Relaxed structures from a DFT study of these cases:
- C on O's site with added H near the interface of amorphous Al2O3 on amorphous InGa3Zn2O8
- C on O's site near the interface of amorphous Al2O3 on amorphous InGa3Zn2O8

They can include metastable forms and reference structures, such as a clean host or a free molecule. Learned potentials proposed many of the starting structures, and made any amorphous part.

A periodic cell (Al52CGa30HIn10O157Zn20, charge +5), relaxed in HSE06:
271
Lattice="11 0 0 0 11 0 0 0 25.3497" pbc="T T T"
O 7.826 9.381 0.194
Ga 8.274 4.07 0.33
O 0.257 9.888 0.279
O 5.446 7.149 0.369
In 2.489 3.882 0.52
Zn 7.49 0.298 0.642
Zn 3.597 0.642 0.673
Ga 9.551 9.094 0.903
Ga 5.482 5.25 0.953
Ga 3.402 7.333 0.966
O 8.928 5.582 1.141
O 5.898 3.223 1.211
O 3.641 5.464 1.185
O 1.489 7.72 1.152
In 10.972 6.214 1.252
O 8.942 2.915 1.602
O 0.347 1.004 1.748
O 3.027 2.26 1.693
Zn 10.883 2.872 1.681
O 3.268 10.097 1.753
Zn 1.429 9.659 1.876
O 8.96 10.561 2.1
O 6.24 0.392 2.157
O 0.764 4.469 2.307
O 9.852 7.822 2.305
Ga 6.032 2.12 2.64
O 3.952 7.806 2.73
O 5.978 5.582 2.755
Zn 8.28 6.453 2.778
O 7.196 8.04 2.953
Ga 10.269 0.373 3.11
Zn 8.664 3.656 3.319
Ga 5.609 7.335 3.394
In 7.261 10.034 3.383
Ga 2.838 2.018 3.474
Ga 3.861 9.889 3.453
O 0.36 9.843 3.577
O 0.932 6.746 3.83
O 4.649 2.611 3.874
Zn 4.775 4.641 3.905
Ga 10.692 8.094 3.927
O 7.241 2.46 3.998
Ga 1.257 4.848 4.046
O 2.919 0.369 4.176
Zn 2.781 7.154 4.244
O 9.959 1.833 4.251
O 8.705 5.263 4.292
O 5.435 9.725 4.37
O 1.745 2.975 4.558
O 3.093 5.242 4.686
O 8.548 10.677 4.908
O 2.975 8.899 5.015
Zn 1.611 10.315 5.059
Ga 8.293 1.512 5.238
O 5.205 7.219 5.207
Ga 5.494 2.51 5.564
O 9.973 8.008 5.588
Zn 10.748 2.906 5.733
O 5.92 4.325 5.651
O 0.499 4.736 5.778
Ga 4.638 8.852 5.966
O 6.641 1.23 6.208
In 7.849 4.951 6.172
O 8.766 2.894 6.491
In 2.456 3.921 6.47
Zn 4.873 5.88 6.49
Zn 10.637 6.317 6.519
In 8.932 9.495 6.589
O 0.578 10.371 6.636
O 4.061 2.509 6.755
O 4.517 10.429 6.989
O 6.973 9.128 7.244
O 0.958 2.533 7.342
Ga 6.285 10.828 7.39
O 9.1 5.774 7.529
O 1.114 7.112 7.493
Zn 1.582 0.697 7.556
Ga 0.757 8.849 7.697
O 3.607 5.131 7.787
O 6.283 6.017 7.843
O 4.183 8.016 7.798
O 8.7 0.255 7.942
In 7.952 2.21 8.417
Zn 2.744 6.785 8.414
O 9.978 8.94 8.395
Ga 4.417 1.918 8.452
Ga 3.795 9.771 8.637
O 3.085 0.74 8.804
O 6.071 1.128 8.767
In 6.131 7.825 8.886
O 1.983 9.445 8.881
Ga 0.255 2.756 9.041
Ga 5.386 4.826 9.029
O 7.043 3.926 9.21
Zn 8.679 5.066 9.252
O 0.158 0.924 9.528
O 9.554 3.176 9.533
Ga 9.621 10.813 9.517
O 4.393 3.284 9.693
O 5.362 9.633 9.664
O 1.467 3.933 9.797
Ga 9.501 7.972 9.895
Zn 1.766 0.101 10.199
O 5.081 6.189 10.309
O 7.726 7.644 10.263
Zn 6.357 0.067 10.529
O 8.267 0.793 10.531
O 9.876 6.263 10.473
O 2.137 6.874 10.632
Ga 2.918 3.274 10.775
O 10.147 9.502 10.822
In 0.612 5.388 11.075
O 2.82 9.937 11.221
H 5.977 4.417 11.44
O 2.446 1.672 11.513
Ga 3.767 6.292 11.538
In 9.339 2.183 11.594
Ga 2.09 8.431 11.76
O 10.808 3.541 11.978
O 3.185 4.594 12.05
Zn 8.068 7.134 12.097
O 5.513 0.529 12.206
C 6.397 3.827 12.254
Zn 3.728 0.038 12.449
O 7.633 3.932 12.482
O 10.552 0.698 12.624
O 3.532 7.703 12.739
Ga 10.161 9.731 12.73
O 8.439 8.91 12.807
Ga 1.258 1.367 12.9
O 5.637 3.114 12.957
O 0.675 8.469 12.96
O 0.623 5.725 13.199
Al 0.197 4.077 13.617
O 2.222 0.045 13.718
Ga 6.324 1.083 13.702
O 8.158 1.767 13.748
Zn 4.031 4.209 13.758
O 1.381 2.808 14.009
O 7.95 6.52 13.973
O 4.745 5.961 14.133
Al 0.853 7.16 14.185
Ga 7.489 8.994 14.348
Al 8.011 3.453 14.39
O 9.675 3.963 14.413
Al 3.988 7.62 14.508
O 9.901 10.136 14.593
O 6.745 10.584 14.647
Al 6.349 6.139 14.783
Ga 9.475 0.877 14.916
O 5.911 7.99 14.901
O 6.727 4.412 15.093
O 2.373 6.73 15.055
O 3.566 9.283 15.25
O 10.561 7.501 15.321
O 5.502 1.537 15.391
Al 2.288 10.527 15.384
Al 8.953 6.777 15.475
O 3.41 3.742 15.561
Al 1.39 2.574 15.826
O 10.687 1.962 15.886
O 0.832 4.349 15.889
O 2.609 1.252 16.048
Al 2.406 5.224 15.987
O 8.331 8.428 15.991
Al 10.205 9.142 16.089
Al 4.142 2.244 16.213
Al 10.046 3.789 16.228
O 0.899 9.787 16.181
Al 6.619 0.318 16.333
O 8.264 3.062 16.275
O 8.415 0.457 16.359
O 9.204 5.382 16.489
O 6.822 6.333 16.537
Al 7.524 4.694 16.774
Al 6.408 8.052 16.811
Al 4.185 9.33 16.945
O 5.853 9.867 17.045
O 4.414 7.605 17.12
Al 8.455 1.802 17.563
O 2.977 10.336 17.624
O 2.793 5.389 17.676
O 6.749 1.439 17.838
O 1.518 2.708 17.859
O 4.199 2.012 17.964
Al 1.284 9.597 17.965
O 9.906 3.277 18.059
O 10.357 9.086 18.084
O 1.617 7.85 18.193
Al 2.631 1.079 18.259
Al 3.224 7.046 18.348
O 0.916 0.303 18.496
O 0.24 5.481 18.523
O 6.878 8.092 18.496
Al 10.945 1.879 18.643
Al 1.606 4.398 18.557
O 7.661 4.764 18.553
O 9.446 0.913 18.686
Al 9.54 4.91 18.916
Al 10.922 7.27 18.887
O 9.175 6.728 19.008
Al 5.548 1.604 19.084
Al 7.431 6.54 19.063
Al 9.512 10.262 19.297
O 4.498 8.839 19.521
Al 6.234 9.459 19.511
O 5.412 0.071 19.892
O 2.868 0.818 20.004
O 3.589 6.518 19.972
O 7.933 10.029 19.972
O 6.104 6.138 20.165
O 0.433 1.948 20.314
O 6.212 2.748 20.329
O 2.006 4.173 20.259
Al 1.118 0.176 20.444
O 1.974 9.543 20.352
Al 3.735 10.258 20.516
O 9.8 4.675 20.648
O 0.276 7.337 20.61
O 10.476 10.359 20.734
Al 6.036 4.514 20.843
Al 4.929 7.517 20.857
Al 2.978 5.392 21.108
O 6.324 8.643 21.218
Al 1.319 2.94 21.378
Al 1.703 8.123 21.523
O 4.38 4.409 21.571
Al 0.078 5.782 21.561
Al 7.666 9.65 21.704
Al 6.868 1.839 21.775
O 3.536 8.327 21.875
O 8.501 2.421 22.11
O 7.252 4.796 22.137
O 1.805 6.228 22.076
O 1.084 0.33 22.234
Al 8.991 4.282 22.19
O 3.978 10.924 22.343
O 6.906 0.142 22.417
O 0.353 3.968 22.424
O 2.647 2.424 22.454
Al 10.652 10.221 22.544
O 9.081 9.131 22.651
Al 4.142 3.228 22.84
O 9.759 6.013 22.754
O 5.138 6.624 22.793
O 5.709 2.455 22.936
Al 2.544 0.71 23.018
O 0.779 8.806 22.992
Al 6.586 5.851 23.411
Al 5.392 10.854 23.405
Al 9.28 7.533 23.498
Al 4.218 7.995 23.451
Al 8.949 1.885 23.745
O 10.114 0.578 23.93
O 7.595 7.19 23.942
O 5.476 9.18 23.973
O 9.351 3.697 24.08
Al 0.139 3.988 24.143
O 4.127 3.486 24.553
O 2.912 8.015 24.601
O 2.17 0.464 24.683
Al 1.071 8.395 24.748
O 7.575 1.883 24.839
Al 5.779 2.549 24.833
O 6.65 4.709 24.821
O 5.164 0.825 24.865
O 10.285 7.724 24.945
O 0.985 5.196 25.028
Al 6.615 8.26 24.987
O 0.632 2.602 25.102
Al 0.496 0.73 25.258

A periodic cell (Al52CGa30HIn10O157Zn20, charge +4, net moment 1 μB), relaxed in HSE06:
271
Lattice="11 0 0 0 11 0 0 0 25.3497" pbc="T T T"
O 7.842 9.337 0.191
Ga 8.275 4.059 0.345
O 5.436 7.143 0.347
O 0.252 9.851 0.324
In 2.497 3.836 0.52
Zn 3.569 0.585 0.647
Zn 7.503 0.242 0.659
Ga 5.484 5.243 0.936
Ga 9.548 9.051 0.932
Ga 3.378 7.307 0.993
O 8.924 5.572 1.145
O 5.893 3.179 1.2
O 3.641 5.434 1.163
O 1.471 7.683 1.172
In 10.969 6.174 1.266
O 8.94 2.891 1.601
O 3.009 2.206 1.688
Zn 10.887 2.83 1.71
O 0.324 0.959 1.781
O 3.251 10.062 1.766
Zn 1.411 9.63 1.924
O 8.954 10.519 2.122
O 6.251 0.341 2.164
O 0.751 4.439 2.333
O 9.86 7.784 2.337
Ga 6.041 2.073 2.625
O 5.969 5.568 2.738
O 3.937 7.77 2.748
Zn 8.274 6.43 2.788
O 7.192 8.02 2.961
Ga 10.249 0.329 3.163
Zn 8.677 3.613 3.334
Ga 5.602 7.319 3.404
In 7.272 10.008 3.438
Ga 2.834 1.977 3.477
Ga 3.843 9.865 3.471
O 0.353 9.804 3.618
O 4.653 2.556 3.853
Zn 4.78 4.588 3.879
O 0.943 6.71 3.867
O 7.249 2.411 3.987
Ga 10.69 8.047 3.973
Ga 1.267 4.814 4.071
O 2.88 0.331 4.188
O 9.959 1.842 4.271
O 8.707 5.232 4.281
Zn 2.787 7.128 4.301
O 5.426 9.697 4.368
O 1.756 2.951 4.561
O 3.115 5.21 4.688
O 8.638 10.655 4.908
O 2.982 8.886 5.041
Zn 1.593 10.28 5.123
O 5.215 7.213 5.219
Ga 8.295 1.483 5.257
Ga 5.532 2.456 5.534
O 5.939 4.281 5.592
O 9.987 7.964 5.638
Zn 10.766 2.863 5.776
O 0.524 4.693 5.819
Ga 4.647 8.854 5.99
O 6.646 1.129 6.151
In 7.845 4.969 6.163
Zn 4.857 5.82 6.43
O 8.733 2.871 6.531
In 2.459 3.883 6.503
Zn 10.722 6.303 6.598
O 4.099 2.516 6.727
In 9.084 9.533 6.66
O 0.51 10.289 6.675
O 4.583 10.453 6.994
O 7.09 9.115 7.236
O 0.982 2.43 7.352
O 9.136 5.733 7.501
O 1.246 7.1 7.5
Ga 6.357 10.796 7.461
Zn 1.561 0.572 7.685
O 3.618 5.137 7.766
O 6.317 5.894 7.77
O 4.25 8.052 7.814
Ga 0.787 8.789 7.8
O 8.771 0.241 8.01
Ga 4.476 1.947 8.415
In 8.088 2.216 8.488
Zn 2.838 6.792 8.623
O 10.049 8.945 8.561
O 6.173 1.252 8.721
Ga 3.885 9.809 8.654
In 6.205 7.804 8.809
O 2.039 9.599 8.824
O 3.178 0.782 8.855
Ga 5.291 4.911 9.006
Ga 0.35 2.745 9.074
Zn 8.869 5.215 9.306
O 9.658 3.265 9.492
O 7.103 4.059 9.471
O 5.558 9.756 9.547
O 0.228 0.908 9.627
O 4.498 3.317 9.666
O 1.576 3.959 9.696
Ga 9.629 10.874 9.655
Ga 9.466 7.944 10.026
O 4.881 6.372 10.068
O 7.745 7.307 10.153
Zn 1.896 0.131 10.289
H 7.156 3.916 10.44
O 10.127 6.295 10.4
Zn 6.399 0.241 10.537
O 8.318 1.014 10.514
O 2.128 7.001 10.55
Ga 2.999 3.347 10.717
O 9.824 9.536 11.011
In 0.842 5.448 11.112
O 2.955 9.899 11.251
O 2.501 1.759 11.49
In 9.315 2.553 11.635
Ga 4.284 6.279 11.803
Ga 2.191 8.374 11.782
O 0.152 3.591 12.025
O 8.151 4.284 12.023
O 3.214 4.705 11.957
Zn 7.633 6.393 11.976
O 5.53 0.671 12.202
Zn 3.731 0.16 12.459
O 5.853 6.046 12.732
Ga 1.205 1.642 12.832
Ga 9.931 9.25 12.846
O 10.435 1.167 12.894
O 3.498 7.618 12.885
O 0.676 8.485 12.945
O 8.366 8.181 12.969
O 0.77 5.82 13.251
O 5.201 3.175 13.441
O 2.139 0.224 13.607
O 8.046 2.061 13.648
Ga 6.42 1.119 13.708
Al 0.342 4.207 13.722
Al 8.094 4.019 13.791
Zn 3.372 4.103 13.793
C 6.019 3.922 13.908
O 1.65 2.993 14.026
Al 0.806 7.245 14.239
O 7.839 5.794 14.318
Ga 7.252 8.805 14.277
O 9.756 4.059 14.395
O 9.706 10.127 14.471
O 6.757 10.497 14.54
Ga 9.542 1.072 14.625
Al 5.952 5.952 14.566
Al 3.777 7.676 14.693
O 4.102 5.787 14.81
O 5.708 7.803 14.834
O 10.384 7.591 15.218
O 3.572 9.473 15.193
Al 2.227 10.643 15.229
O 2.147 7.08 15.32
O 5.501 1.423 15.412
Al 8.884 6.695 15.429
O 10.741 2.113 15.815
O 3.293 3.621 15.829
O 0.881 4.512 15.838
Al 1.513 2.753 15.907
O 7.993 8.17 15.928
Al 2.663 5.438 15.995
Al 10.166 9.233 15.987
O 0.867 9.849 16.026
O 8.437 0.655 16.107
O 2.573 1.216 16.094
Al 4.154 2.149 16.25
Al 10.028 3.881 16.185
Al 6.68 0.254 16.273
O 8.042 3.297 16.275
O 6.368 5.901 16.416
O 9.206 5.498 16.668
Al 6.239 7.734 16.732
Al 4.197 9.457 16.869
Al 7.564 4.797 17.007
O 4.313 7.705 17.03
O 5.892 9.838 17.07
Al 8.43 1.901 17.402
O 2.828 5.551 17.738
O 2.958 10.301 17.696
O 6.795 1.346 17.812
Al 1.221 9.651 17.798
O 1.513 2.768 17.876
O 10.268 9.198 17.892
O 4.22 1.926 17.993
O 9.873 3.336 17.999
Al 2.615 1.062 18.25
O 1.561 7.966 18.271
O 6.764 7.886 18.406
O 0.887 0.309 18.454
O 9.415 0.963 18.54
Al 1.665 4.481 18.537
Al 3.253 7.246 18.467
Al 10.921 1.925 18.574
O 0.263 5.527 18.555
O 7.704 4.863 18.748
Al 9.585 4.968 18.936
Al 10.976 7.281 18.961
Al 5.593 1.508 19.053
O 9.218 6.824 19.17
Al 9.473 10.323 19.169
Al 7.482 6.6 19.31
Al 6.171 9.368 19.333
O 4.405 8.717 19.471
O 7.891 9.966 19.81
O 5.346 10.958 19.816
O 2.813 0.82 20.005
O 3.556 6.497 20.042
O 0.376 1.941 20.264
O 6.232 2.67 20.317
O 1.976 4.17 20.269
O 6.087 6.106 20.28
Al 1.076 0.164 20.408
O 1.985 9.557 20.501
Al 3.696 10.254 20.482
O 10.421 10.342 20.646
O 9.848 4.661 20.656
O 0.348 7.314 20.678
Al 6.051 4.445 20.849
Al 4.912 7.459 20.909
Al 2.975 5.34 21.148
O 6.339 8.577 21.09
Al 1.282 2.9 21.347
O 4.388 4.343 21.57
Al 0.114 5.75 21.597
Al 1.743 8.107 21.594
Al 7.656 9.622 21.568
Al 6.894 1.811 21.781
O 3.565 8.275 21.937
O 8.53 2.368 22.125
O 7.286 4.723 22.141
O 0.997 0.362 22.206
Al 9.045 4.228 22.193
O 1.824 6.158 22.166
O 6.882 0.09 22.328
O 3.951 10.91 22.32
O 2.616 2.395 22.443
O 0.307 3.892 22.442
Al 10.62 10.193 22.491
O 9.056 9.097 22.57
Al 4.132 3.158 22.83
O 9.775 5.985 22.767
O 5.151 6.57 22.831
O 5.715 2.403 22.934
Al 2.49 0.668 22.983
O 0.765 8.811 23.019
Al 6.616 5.801 23.401
Al 5.378 10.819 23.363
Al 9.286 7.52 23.478
Al 4.234 7.931 23.512
Al 8.951 1.843 23.773
O 7.606 7.158 23.921
O 5.496 9.149 23.941
O 10.091 0.52 23.959
O 9.344 3.655 24.109
Al 0.135 3.927 24.167
O 4.122 3.422 24.544
O 2.902 8.002 24.631
O 2.138 0.406 24.656
O 5.141 0.766 24.846
O 7.556 1.809 24.833
Al 5.767 2.48 24.835
O 6.66 4.692 24.831
Al 1.056 8.386 24.773
O 10.275 7.706 24.944
O 0.979 5.138 25.048
Al 6.629 8.232 24.964
O 0.623 2.545 25.126
Al 0.476 0.679 25.277

A periodic cell (Al52CGa30HIn10O157Zn20, charge +4, net moment 1 μB), relaxed in HSE06:
271
Lattice="11 0 0 0 11 0 0 0 25.3497" pbc="T T T"
O 7.844 9.337 0.194
O 5.431 7.133 0.326
O 0.253 9.856 0.322
Ga 8.278 4.079 0.356
In 2.493 3.84 0.517
Zn 7.498 0.242 0.665
Zn 3.571 0.596 0.651
Ga 5.479 5.235 0.938
Ga 9.55 9.056 0.94
Ga 3.376 7.305 0.995
O 5.888 3.184 1.197
O 3.638 5.436 1.164
O 8.924 5.591 1.161
O 1.473 7.691 1.181
In 10.973 6.182 1.285
O 8.931 2.916 1.619
O 3.016 2.214 1.685
Zn 10.876 2.833 1.719
O 0.328 0.965 1.771
O 3.263 10.063 1.756
Zn 1.422 9.643 1.917
O 8.955 10.528 2.124
O 6.246 0.344 2.172
O 0.754 4.438 2.329
O 9.861 7.797 2.348
Ga 6.046 2.082 2.627
O 5.977 5.569 2.734
O 3.953 7.778 2.736
Zn 8.283 6.439 2.819
O 7.194 8.029 2.953
Ga 10.257 0.342 3.154
Zn 8.662 3.65 3.355
Ga 5.612 7.317 3.403
In 7.277 10.014 3.444
Ga 2.852 1.992 3.475
Ga 3.869 9.863 3.457
O 0.364 9.82 3.611
O 0.941 6.713 3.849
O 4.663 2.574 3.856
Zn 4.805 4.606 3.907
O 7.255 2.42 3.982
Ga 10.707 8.064 3.974
Ga 1.274 4.81 4.064
O 2.923 0.339 4.172
O 9.974 1.842 4.255
O 8.682 5.254 4.329
Zn 2.792 7.121 4.274
O 5.438 9.688 4.382
O 1.763 2.948 4.561
O 3.113 5.21 4.664
O 8.631 10.663 4.921
O 2.984 8.875 5.02
Zn 1.624 10.295 5.085
Ga 8.309 1.501 5.246
O 5.2 7.192 5.208
Ga 5.521 2.468 5.547
O 5.938 4.282 5.627
O 10.033 8.009 5.652
Zn 10.74 2.893 5.785
O 0.527 4.706 5.805
Ga 4.632 8.821 5.987
O 6.652 1.153 6.153
In 7.841 4.979 6.244
O 8.77 2.874 6.503
In 2.468 3.89 6.49
Zn 4.859 5.831 6.472
Zn 10.729 6.313 6.59
O 4.074 2.461 6.725
In 9.068 9.545 6.67
O 0.641 10.327 6.69
O 4.557 10.405 7.004
O 0.989 2.453 7.343
O 7.087 9.135 7.261
Ga 6.329 10.799 7.404
O 9.174 5.771 7.543
O 1.244 7.096 7.519
Zn 1.67 0.646 7.596
O 6.335 5.984 7.75
O 3.62 5.1 7.76
O 4.247 8.009 7.817
Ga 0.853 8.814 7.775
O 8.803 0.265 8.014
Ga 4.471 1.919 8.423
In 8.035 2.215 8.47
O 10.104 8.969 8.5
Zn 2.844 6.734 8.566
O 6.13 1.151 8.726
Ga 3.886 9.753 8.682
O 3.16 0.737 8.847
In 6.203 7.805 8.847
O 2.073 9.451 8.948
Ga 5.508 4.819 9.033
Ga 0.358 2.706 9.069
O 7.156 3.955 9.18
Zn 8.809 5.103 9.293
O 9.684 3.228 9.512
O 5.494 9.674 9.65
O 0.227 0.897 9.662
O 4.495 3.286 9.663
O 1.559 3.941 9.709
Ga 9.615 10.911 9.675
Ga 9.529 7.959 9.91
O 7.804 7.392 10.132
O 5.049 6.241 10.151
Zn 1.867 0.047 10.272
O 8.285 0.994 10.542
O 10.113 6.314 10.464
Zn 6.342 0.223 10.556
Ga 2.992 3.283 10.696
O 2.302 6.864 10.654
O 9.853 9.522 10.987
In 0.817 5.373 11.131
O 2.944 9.888 11.324
O 2.452 1.714 11.462
In 9.294 2.563 11.579
H 6.123 3.825 11.701
Ga 4.039 6.189 11.664
Zn 8.193 6.429 11.83
Ga 2.228 8.35 11.822
O 8.494 4.518 12.013
O 3.14 4.58 12.004
O 0.177 3.506 12.093
O 5.449 0.808 12.166
Zn 3.674 0.23 12.465
C 5.973 4.17 12.722
Ga 1.136 1.692 12.795
Ga 9.956 9.252 12.82
O 10.359 1.152 12.89
O 5.652 5.484 12.858
O 3.555 7.536 12.888
O 0.69 8.454 12.946
O 8.423 8.094 13.012
O 0.735 5.804 13.236
O 2.054 0.253 13.597
O 7.988 2.245 13.6
O 5.366 3.325 13.573
Ga 6.288 1.39 13.666
Al 8.166 4.09 13.689
Zn 3.497 3.96 13.842
Al 0.369 4.199 13.791
O 1.665 2.965 14.059
Al 0.772 7.213 14.242
Ga 7.237 8.874 14.225
O 9.755 4.155 14.444
O 7.677 5.689 14.393
O 6.775 10.6 14.374
O 9.694 10.097 14.458
Ga 9.523 1.071 14.599
Al 5.885 5.972 14.696
Al 3.753 7.651 14.696
O 5.697 7.786 14.729
O 4.108 5.763 14.912
O 10.347 7.552 15.217
O 3.511 9.455 15.15
Al 2.177 10.644 15.195
O 2.126 7.049 15.3
O 5.438 1.411 15.402
Al 8.825 6.672 15.411
O 10.705 2.13 15.802
O 0.876 4.51 15.836
Al 1.492 2.735 15.918
O 3.272 3.602 15.871
O 7.952 8.174 15.877
O 8.408 0.672 16.044
Al 2.639 5.412 16.005
Al 10.153 9.205 15.978
O 0.846 9.83 16.023
O 2.547 1.191 16.112
Al 6.653 0.245 16.152
Al 9.988 3.886 16.218
Al 4.126 2.134 16.274
O 8.006 3.296 16.346
O 6.341 5.952 16.496
O 9.161 5.515 16.685
Al 6.243 7.83 16.748
Al 4.162 9.466 16.811
O 5.877 9.788 16.869
Al 7.536 4.808 17.049
O 4.302 7.725 17.023
Al 8.383 1.863 17.388
O 2.809 5.552 17.747
O 2.957 10.284 17.706
O 6.762 1.262 17.773
Al 1.208 9.646 17.793
O 1.495 2.761 17.88
O 10.245 9.195 17.886
O 4.206 1.912 18.011
O 9.88 3.353 18.022
Al 2.601 1.045 18.256
O 1.55 7.966 18.273
O 6.782 7.953 18.423
O 0.874 0.299 18.455
O 9.396 0.953 18.519
Al 1.646 4.478 18.543
Al 3.245 7.246 18.468
Al 10.902 1.926 18.581
O 0.25 5.533 18.556
O 7.688 4.875 18.789
Al 5.596 1.484 19.042
Al 9.577 4.972 18.959
Al 10.972 7.28 18.975
O 9.211 6.832 19.187
Al 9.463 10.318 19.18
Al 7.474 6.629 19.316
Al 6.179 9.355 19.442
O 4.423 8.708 19.511
O 5.345 10.947 19.824
O 7.894 9.978 19.863
O 2.803 0.805 20.009
O 3.538 6.504 20.048
O 0.365 1.931 20.269
O 6.247 2.657 20.298
O 1.962 4.164 20.271
O 6.072 6.125 20.27
Al 1.072 0.153 20.412
O 1.981 9.544 20.51
Al 3.686 10.243 20.495
O 9.851 4.662 20.67
O 0.35 7.305 20.69
O 10.421 10.337 20.652
Al 6.064 4.45 20.82
Al 4.901 7.448 20.94
Al 2.971 5.329 21.143
O 6.352 8.568 21.144
Al 1.274 2.89 21.353
O 4.397 4.339 21.545
Al 0.119 5.742 21.612
Al 1.746 8.096 21.608
Al 7.669 9.623 21.618
Al 6.897 1.812 21.78
O 3.562 8.274 21.96
O 8.53 2.372 22.131
O 7.286 4.732 22.127
O 1.002 0.362 22.209
Al 9.043 4.23 22.203
O 1.83 6.146 22.174
O 6.883 0.094 22.346
O 3.954 10.909 22.322
O 2.622 2.397 22.436
O 0.307 3.886 22.45
Al 10.628 10.194 22.504
O 9.071 9.098 22.598
Al 4.138 3.167 22.821
O 9.78 5.98 22.783
O 5.148 6.567 22.825
O 5.719 2.412 22.928
Al 2.496 0.673 22.985
O 0.768 8.808 23.027
Al 6.615 5.8 23.398
Al 5.375 10.82 23.373
Al 9.293 7.514 23.496
Al 4.239 7.926 23.532
Al 8.95 1.847 23.781
O 7.606 7.158 23.92
O 10.095 0.526 23.958
O 5.499 9.151 23.951
O 9.34 3.66 24.117
Al 0.131 3.937 24.174
O 4.123 3.436 24.535
O 2.9 8 24.638
O 2.141 0.414 24.656
O 5.138 0.777 24.844
O 7.555 1.806 24.839
Al 5.771 2.489 24.832
O 6.664 4.69 24.828
Al 1.057 8.386 24.782
O 10.278 7.705 24.958
Al 6.633 8.229 24.971
O 0.622 2.554 25.127
O 0.975 5.15 25.053
Al 0.479 0.687 25.276
